With LAK on r²SCAN geometries, we obtain for an In atom (bonded to 6 O at 2.11 to 2.39 Å) in amorphous phase of In-Ga-Zn-O with 3:2:1 cation stoichiometry (no defects, quench #8) (remark: such values missed their lab check, which had only other elements; a learned potential made the glass) a ¹¹⁵In quadrupolar coupling constant C_Q of 242 MHz.
With DFT (r2SCAN), we obtain for an In atom (bonded to 6 O; 3.26 Å from the defect) at interstitial H (charge +1; as a hydroxyl; nearest metals In at 2.5 Å, In at 2.7 Å, In at 2.7 Å, In at 2.8 Å and In at 2.9 Å) in amorphous oxide of In and Ga in the atomic ratio 2:1 (remark: such values missed their lab check, which had only other elements; a learned potential made the glass) a ¹¹⁵In quadrupolar coupling constant C_Q of 208 MHz and a quadrupole asymmetry parameter η of 0.30.
Calculations on an In atom (bonded to 5 O at 2.05 to 2.30 Å) in amorphous oxide of In and Zn in the atomic ratio 5:1 (no defects, quench #3) with r²SCAN with semicore states (remark: such values missed their lab check, which had only other elements; a learned potential made the glass) yield a ¹¹⁵In quadrupolar coupling constant C_Q of -209 MHz.
Calculations on an In atom (bonded to 5 O at 2.11 to 2.34 Å) in amorphous oxide of In and Ga in the atomic ratio 1:2 (no defects, quench #6) with LAK on r²SCAN geometries (remark: such values missed their lab check, which had only other elements; a learned potential made the glass) yield a ¹¹⁵In quadrupolar coupling constant C_Q of 223 MHz.
With DFT (r2SCAN), we obtain for an In atom (bonded to 6 O; to 5 O without the defect; 3.06 Å from the defect) at an O vacancy (charge +2; the missing O was bonded to 2 In and 1 Zn; nearest metals Zn at 2.4 Å, Zn at 2.6 Å, In at 2.7 Å, In at 3.0 Å and In at 3.1 Å) in amorphous phase of In-Ga-Zn-O with 2:1:3 cation stoichiometry (remark: such values missed their lab check, which had only other elements; a learned potential made the glass) a ¹¹⁵In quadrupolar coupling constant C_Q of 380 MHz and a quadrupole asymmetry parameter η of 0.49.
With DFT (r2SCAN), we obtain for an In atom (bonded to 6 O; 3.76 Å from the defect) at an O vacancy (charge 0; the missing O was bonded to 2 In and 1 Ga; nearest metals In at 1.6 Å, Ga at 1.6 Å, In at 2.3 Å, In at 3.2 Å and Ga at 3.5 Å) in amorphous oxide of In and Ga in the atomic ratio 3:1 (remark: such values missed their lab check, which had only other elements; a learned potential made the glass) a ¹¹⁵In quadrupolar coupling constant C_Q of -141 MHz and a quadrupole asymmetry parameter η of 0.65.
With HSE06 on r²SCAN geometries, we obtain for an In atom (bonded to 6 O; 3.89 Å from the defect) at an O vacancy with one H 4.2 Å away (charge -1; as H on metal; the missing O was bonded to 1 In and 2 Ga; the metals nearest to the vacant site are Zn at 1.7 Å, In at 1.8 Å, In at 2.3 Å, In at 2.4 Å and Ga at 3.5 Å) in amorphous In-Ga-Zn oxide (In:Ga:Zn = 4:1:1) (remark: such values missed their lab check, which had only other elements; a learned potential made the glass; metals trap two of the electrons, and in HSE06 such forms are almost never as stable as charge +1) a ¹¹⁵In quadrupolar coupling constant C_Q of 245 MHz.
Calculations on an In atom (bonded to 4 O at 2.03 to 2.15 Å) in amorphous oxide of In and Zn in the atomic ratio 2:1 (no defects, quench #8) with r²SCAN with semicore states (remark: such values missed their lab check, which had only other elements; a learned potential made the glass) yield a ¹¹⁵In quadrupolar coupling constant C_Q of -362 MHz.
With DFT (r2SCAN), we obtain for an In atom (bonded to 4 O; to 5 O without the defect; 2.15 Å from the defect) at an O vacancy with one H 3.0 Å away (charge +1; as H on metal; the missing O was bonded to 2 In and 2 Ga; the metals nearest to the vacant site are In at 2.2 Å, Ga at 2.4 Å, Ga at 2.4 Å, In at 2.8 Å and Ga at 3.4 Å) in amorphous oxide of In and Ga in the atomic ratio 1:1 (remark: such values missed their lab check, which had only other elements; a learned potential made the glass) a ¹¹⁵In quadrupolar coupling constant C_Q of -137 MHz and a quadrupole asymmetry parameter η of 0.17.
With HSE06 on r²SCAN geometries, we obtain for an In atom (bonded to 4 O and 1 H; to 5 O without the defect; 2.00 Å from the defect) at an O vacancy holding one H (charge +1; as H on metal; the missing O was bonded to 3 In and 1 Zn; nearest metals In at 2.2 Å, In at 2.3 Å, Zn at 2.7 Å, In at 2.7 Å and Zn at 3.6 Å) in amorphous phase of In-Ga-Zn-O with 10:1:1 cation stoichiometry (remark: such values missed their lab check, which had only other elements; a learned potential made the glass) a ¹¹⁵In quadrupolar coupling constant C_Q of 150 MHz.
Calculations on an In atom (with a share of the trapped electrons; neighbours O at 2.08, 2.16, 2.16 and 2.51 Å; nearest metal Ga at 2.71 Å; 1.9 Å from the defect) at an O vacancy (charge 0; the missing O was bonded to 2 In and 2 Ga; nearest metals In at 1.9 Å, Ga at 1.9 Å, Ga at 2.4 Å, In at 2.4 Å and In at 3.6 Å) in amorphous phase of In-Ga-Zn-O with 2:3:1 cation stoichiometry with LAK on r²SCAN geometries (remark: such values missed their lab check, which had only other elements; a learned potential made the glass) yield a ¹¹⁵In quadrupolar coupling constant C_Q of -198 MHz and a quadrupole asymmetry parameter η of 0.45.
Calculations on an In atom (with a share of the trapped electrons; neighbours O at 2.21, 2.22, 2.24 and 2.29 Å; nearest metal Ga at 2.71 Å; 1.19 Å from the defect) at an O vacancy (charge 0; the missing O was bonded to 1 In and 2 Ga; nearest metals In at 1.2 Å, Ga at 1.6 Å, Ga at 3.2 Å, Ga at 3.3 Å and Ga at 3.4 Å) in amorphous phase of In-Ga-Zn-O with 1:4:1 cation stoichiometry with LAK on r²SCAN geometries (remark: such values missed their lab check, which had only other elements; a learned potential made the glass; includes a lasting rearrangement of the glass; the sign means little, as η is near 1) yield a ¹¹⁵In quadrupolar coupling constant C_Q of -305 MHz and a quadrupole asymmetry parameter η of 0.85.